Computed values

Ag2SeS3 (space group Cc) | LDA | m_h* (harmonic average over directions): 0.795 m0
SrMg₂F₆ (space group P3̄1m, No. 162) | BLYP | m_h* (harmonic average over directions): 5.747 m0
At2Br (space group C2), sheet, 2 layers | r2SCAN+D3(BJ) | m_h* (harmonic average over directions): 1.075 m0
CaPb₃Mo₂O₁₀ (space group Pmm2, No. 25) | r2SCAN+rVV10 (remark: doubtful) | m_h* (harmonic average over directions): 1.200 m0
La₂TaNbO₈ (space group Cm, No. 8) | TASK (remark: doubtful) | m_h* (harmonic average over directions): 2.375 m0
Hf₃ZrCl₈ (space group Cm, No. 8) | rVV10 (remark: doubtful) | m_h* (harmonic average over directions): 0.618 m0
CrGaS3 (space group Cmc21) | rev-vdW-DF2 (remark: doubtful) | m_h* (harmonic average over directions): 1.719 m0
Hg₈N₄I₃Cl (space group P3̄m1, No. 164) | PBEsol | m_h* (harmonic average over directions): 0.577 m0 | G_Hill: 12.40 GPa | Young's modulus (Voigt–Reuss–Hill average): 34.69 GPa | maximum zone-centre vibrational frequency of the computational cell: 677.1 cm⁻¹ | Hill-averaged Poisson ratio: 0.399 | polycrystalline longitudinal elastic wave velocity v_l: 3.059 km/s
ZrSn2PtSe8 (space group C2) | BEEF-vdW | m_h* (harmonic average over directions): 0.423 m0
Cs₃Ag₂I (space group C2/c, No. 15) | PBEsol | m_h* (harmonic average over directions): 0.811 m0
Hf₂PdNiSi₂ (space group R3m, No. 160) | HISS | m_h* (harmonic average over directions): 0.479 m0 | G_Hill: 84.66 GPa | Young's modulus (Voigt–Reuss–Hill average): 217.3 GPa | stiffness matrix element C11: 283.9 GPa | stiffness matrix element C12: 114.7 GPa | stiffness matrix element C13: 100.5 GPa
CdHg₂S₃ (space group Imm2, No. 44) | r2SCAN+SOC | m_h* (harmonic average over directions): 0.146 m0
Ca₂Pb₄TeSe₃S₂ (space group Pmm2, No. 25) | r2SCAN | m_h* (harmonic average over directions): 0.155 m0 | optical transition energy (median): 3.610 eV | energy relative to the composition-weighted average of Ca₂Pb₄Te₃Se₃ and Ca₂Pb₄Se₃S₃ in their Pmmm forms: 0.833 meV per atom
H₆SeSBr₂ (space group R3m, No. 160) | r2SCAN+D3(BJ) (remark: doubtful: it relaxed to a cell whose proportions differ from the given one's by over 8%) | m_h* (harmonic average over directions): 0.811 m0 | G_Hill: 8.39 GPa | Young's modulus (Voigt–Reuss–Hill average): 21.72 GPa | stiffness matrix element C11: 40.71 GPa | stiffness matrix element C12: 15.99 GPa | stiffness matrix element C13: 13.09 GPa
Ca4ZnO5 (space group I4) | LDA (remark: doubtful) | m_h* (harmonic average over directions): 1.087 m0
Zn₄STe₃ (space group I4̄2m, No. 121) | PBEsol | m_h* (harmonic average over directions): 0.220 m0 | G_Hill: 26.47 GPa | Young's modulus (Voigt–Reuss–Hill average): 68.74 GPa | stiffness matrix element C11: 79.76 GPa | stiffness matrix element C12: 45.37 GPa
AgAl₂In₃Se₈ (space group P4̄, No. 81) | AK13 | m_h* (harmonic average over directions): 1.239 m0
KLi₂VO₄ (space group I4̄2m, No. 121) | HSE06 (remark: doubtful) | m_h* (harmonic average over directions): 2.805 m0
Al₅P₂As₂Sb (space group Cm, No. 8) | BEEF-vdW | m_h* (harmonic average over directions): 0.369 m0
AsSeCl (space group P21/m) | MS2 | m_h* (harmonic average over directions): 1.072 m0
La₂Sc₂N₂O₃ (space group Cm, No. 8) | PBEsol | m_h* (harmonic average over directions): 1.628 m0 | energy relative to the composition-weighted average of La₄N₂O₃ and Sc₄N₂O₃ in their C2/m forms: 106.3 meV per atom
ScInGaAl₂N₅ (space group C222₁, No. 20) | PBEsol (remark: doubtful: it relaxed to a cell whose proportions differ from the given one's by over 8%) | m_h* (harmonic average over directions): 1.975 m0 | energy relative to the composition-weighted average of In₂GaAl₂N₅ and Sc₂GaAl₂N₅ in their I4̄m2 forms: -7.924 meV per atom
Fr3KBr4 (space group Cmmm) | MS0 (remark: doubtful) | m_h* (harmonic average over directions): 1.473 m0
SrYAuS₃ (space group P2₁/m, No. 11) | r2SCAN (remark: doubtful) | m_h* (harmonic average over directions): 0.685 m0
silver tricyanomethanide (space group Ima2, No. 46) | r2SCAN+D3(BJ) | m_h* (harmonic average over directions): 2.088 m0
InGa₂Te₃ (space group Cm, No. 8), ultrathin sheet, 2-layer-thick film | PBEsol+D3 | m_h* (harmonic average over directions): 0.964 m0
KRb₃Cl₈F₄ (space group I4/mmm, No. 139) | r2SCAN (remark: doubtful) | m_h* (harmonic average over directions): 2.320 m0
W₂SeTe₃ (space group P2/m, No. 10), ultrathin sheet, 4-layer-thick film | rVV10 | m_h* (harmonic average over directions): 1.404 m0
Li₂Al₂Se₃S (space group C2, No. 5) | BEEF-vdW (remark: doubtful) | m_h* (harmonic average over directions): 0.684 m0
PbCO3 (space group R32) | r2SCAN | m_h* (harmonic average over directions): 2.212 m0
phosphonium bromide (space group P4/nmm, No. 129), ultrathin sheet, layer number N = 1 | r2SCAN+D3(BJ) (remark: doubtful: two programs disagree under rVV10) | m_h* (harmonic average over directions): 1.540 m0
Zn₆Te₅S (space group P31m, No. 157) | r2SCAN | m_h* (harmonic average over directions): 0.293 m0 | energy relative to the composition-weighted average of ZnTe and ZnS in their P63mc forms: 21.14 meV per atom